Computed values

r²SCAN run on L21 Cu₂ZrAl(211) slab finished: WF = 3.9 eV
the study of a defect in HSE06 (with r2SCAN's lattice and size correction) run on 6H-SiC (#186), Nb_{Si} defect finished: donor level below the CBM (HSE06) = 0.76 eV, defect acceptor ionization energy E_A − E_V calculated with HSE06 = 2.89 eV, depth of the deepest CTL from the closest band edge (HSE06 hybrid functional) = 0.76 eV
r²SCAN run on V2B (I4/mcm) finished: elongation of the equilibrium crystal shape = 1, flatness of the minimum-surface-energy crystal shape = 1.09, area fraction of the dominant facet family in the Wulff shape = 42.5 %, ⟨γ⟩_Wulff = 3.49 J/m², formation energy at a particle size of 5 nm = -0.329 eV atom⁻¹, degree of sphericity of the equilibrium crystal habit = 0.98
the study of doping limits (r2SCAN+rVV10, against HSE06's band edges) run on BiCdS₂Cl (#62) finished: n-type doping limit below the CBM = 0.62 eV, E_pin(p-type) − E_VBM = 0.95 eV